rev-vdW-DF2 on r2SCAN+rVV10 geometries predicts that the reaction Si-O + HF → Si-F + H-O of one molecule with one Si-O bond in amorphous-phase Zn2SiO4 (for a representative 1.65 Å bond between the Si under attack (bound to 4 O) and the leaving-group O (bound to 1 Si and 2 Zn, at 117° and 134° to the bond)) (remark: barely checked against measurements; a learned potential made the glass; other bonds change too; probably about 0.2 eV too low, to judge by coupled cluster on molecules; the search is unsure in glasses with a metal; the highest of 3 saddles; includes the molecule's move from another atom, where it may react more easily) has an activation barrier (from the molecule's lowest state beside the bond) of 0.89 eV.
CCSD(T)//ωB97X-D3(BJ) gives gaseous HOCO (name: hydroxyformyl radical) (remark: not checked against measurements) a vertical ionization energy of 9.94 eV, a vertical electron affinity of 0.91 eV and an anion vertical detachment energy of 2.06 eV.
transition-state theory on HSE06-D3(BJ)//r2SCAN+rVV10 predicts that the reaction N-H* + SiH(NMe2)3 → N-SiH(NMe2)2* + HNMe2 (first ligand exchange) on NH2- and H-passivated Si(100)-2×1 with one of each per dimer, lined up on opposite sides of the dimer row (simulation box cross-sectional area: 1.18 nm2) (remark: r2SCAN+rVV10 missed its lab check on barriers) has a log10 of the rate constant of crossing the barrier in s⁻¹ (from the adsorbed state, 100 °C) of -4.8, a log10 of the rate constant of crossing the barrier in s⁻¹ (from the adsorbed state, 200 °C) of -1.3, a log10 of the rate constant of crossing the barrier in s⁻¹ (from the adsorbed state, 300 °C) of 1.0 and a log10 of the rate constant of crossing the barrier in s⁻¹ (from the adsorbed state, 400 °C) of 2.5.
RPBE//r2SCAN+rVV10 gives the ligand transfer F* + SiHCl(CH3)2 → H* + SiFCl(CH3)2, which hands H to a top Ga atom (originally bonded to 3 F and 2 O) on fluorinated β-Ga2O3(010), with 11.6 F per nm² (1.37 nm² cell) (remark: r2SCAN+rVV10 missed its lab check on barriers; the surface is metastable, as it has a lower form) an activation barrier (from the adsorbed state) of 0.52 eV, a transition-state energy (relative to the separated reactants) of 0.49 eV, a reverse barrier (from the adsorbed products) of 1.20 eV and an overall barrier (largest rise from any state to a later one, desorption included) of 0.52 eV.
detailed balance with unit sticking on rev-vdW-DF2 gives SiH3I adsorbed on the TiSi2 (131) facet terminated by silicon and titanium (C54 structure, a axis shortest, c axis longest) (remark: this method missed its lab check on binding energies; some starts fell apart, so it may be short-lived) a log10 of the desorption rate constant in s⁻¹ (200 °C) of -1.7, a log10 of the desorption rate constant in s⁻¹ (300 °C) of 1.4 and a log10 of the desorption rate constant in s⁻¹ (400 °C) of 3.6.
rev-vdW-DF2//r2SCAN+rVV10 gives the reaction Ru(PhEt)(Et-chd) → Ru(PhEt)* + Et-chd* (Ru(PhEt)(Et-chd) = (1-ethyl-1,4-cyclohexadiene)(ethylbenzene)ruthenium) at a full inhibitor layer of aniline (bound by aniline → C6H6N* + ½ H2; 1.9 per nm²) on Ru(0001) (clean surface) (1.57 nm² of surface per supercell) (remark: not checked against measurements; a spectator ligand has slipped on or left its metal; its electronic state is in doubt; the inhibitors move aside, over an unknown barrier) a reaction energy (from the separated reactants to the adsorbed products) of 0.00 eV.
r2SCAN+rVV10 gives the reaction Cl* + H* → HCl(g) (recombinative desorption) at the two atoms of one dimer (Si-Cl and Si-H) on otherwise clean Si(001)-2×1 with one Sn atom substituted at the nearest equivalent top-layer site that is not bonded to the site (slab model with a 2.36 nm² lateral cell) (remark: this method missed its lab check on barriers; no saddle was found) an activation barrier of 2.88 eV.
B2GP-PLYP-D3(BJ)//ωB97X-D3(BJ) predicts that the breakup of a free Ga(CF3) molecule into atomic gallium and CF3⁻ on electron capture (remark: not checked against measurements) has a thermochemical threshold energy at 0 K of 1.10 eV.
HSE06 on r2SCAN geometries predicts that an O atom (bonded to 2 Ga and 1 Zn; 2.36 Å from the defect) at interstitial H (charge +1; as a hydroxyl; nearest metals Ga at 2.3 Å, In at 2.5 Å, Ga at 2.5 Å, Zn at 2.6 Å and Ga at 2.7 Å) in a-InGaZnO4 model prepared by cooling at 270 K/ps (remark: such values missed their lab check; a learned potential made the glass) has a quadrupole coupling C_Q of ¹⁷O of 5.19 MHz.
HSE predicts that a complex of an oxygen vacancy defect and interstitial hydrogen (Vac_O–H_i) in m-HfO2 (charge -2, spin 1/2, on the O site with 4 Hf at a mean 2.20 Å, about C1 symmetry, nucleus: O with 4 Hf at 2.11 to 2.27 Å, 2.27 Å from the atom with the most spin) has a principal ¹⁷O hyperfine value (smallest in size) of -2.93 MHz, a principal ¹⁷O hyperfine value (middle in size) of -3.34 MHz, a principal ¹⁷O hyperfine value (largest in size) of -11.8 MHz and a core-polarization part of the isotropic ¹⁷O hyperfine coupling of 1.43 MHz.
PBEsol on rescaled r2SCAN geometries gives a freestanding 0.75-nm-thick (100)-oriented thin film of AlRu (Pm-3m, no. 221) (thickness 5 atomic layers, two Al-terminated surfaces, plus an ordered top-side O adlayer, areal density 5.6 at./nm²) (remark: not checked against measurements) an adsorption energy per O atom (against ½ O2, negative if bound, without zero-point energy) of -3.12 eV.
optB88-vdW//rev-vdW-DF2 gives Co(acac)2 adsorbed on Co/Si-terminated CoSi2(110) (acac: acetylacetonate) (remark: the same calculation in rev-vdW-DF2 missed its lab check on binding energies) a harmonic free energy of adsorption at 10 Pa (200 °C) of -1.48 eV, a harmonic free energy of adsorption at 10 Pa (300 °C) of -1.14 eV and a harmonic free energy of adsorption at 10 Pa (400 °C) of -0.80 eV.
r2SCAN + SOC + Boltzmann transport with a constant mean free path gives Sn3ZnZr5 (P63/mcm, no. 193) (r2SCAN lattice parameters and atomic positions) (remark: the same calculation in r2SCAN missed its lab check; so anisotropic that a polycrystal's value can lie far from the mean) an ordinary weak-field Hall coefficient at 295 K (negative if electron-like) (field along a) of -3.76 ×10⁻¹⁰ m³/C, an ordinary weak-field Hall coefficient at 295 K (negative if electron-like) (field along c) of 13.4 ×10⁻¹⁰ m³/C and an ordinary weak-field Hall coefficient at 295 K (negative if electron-like) (averaged over directions) of 1.95 ×10⁻¹⁰ m³/C.
optB88-vdW//rev-vdW-DF2 predicts that the reaction COH* → CO* + H* on Al/Ir-terminated IrAl(110) (remark: not checked against measurements) has a reaction energy (each species adsorbed separately) of -1.57 eV.
r2SCAN+rVV10 gives the band of the torsion of CH3 bonded to N (mixed with the skeletal bend at Hf bonded to three N and O; 2 modes per cell) at the reacting site after the step O-H* + Hf(NMe2)4 → O-Hf(NMe2)3* + HNMe2 on (OH + H)/Ge(100)-(2×1) with one pair on every dimer and all pairs oriented alike along the row (computational cell 1.3 nm² in area) (remark: the product may have lower forms) a share of the named motion in the band of 58 %.
harmonic transition-state theory on rev-vdW-DF2 predicts that scission of surface-bound CH3CH(CH3)NC(CH3)(O)NCH(CH3)CH3 into surface-bound CH3CH(CH3)NC(CH3)O and CH3CH(CH3)N on Cu(111) (remark: this method missed its lab check on barriers) has a log10 of the forward rate constant in s⁻¹ (200 °C) of 10.7, a log10 of the forward rate constant in s⁻¹ (300 °C) of 11.1, a log10 of the forward rate constant in s⁻¹ (400 °C) of 11.4 and a log10 of the backward rate constant in s⁻¹ (300 °C, per site at unit coverages) of -7.3.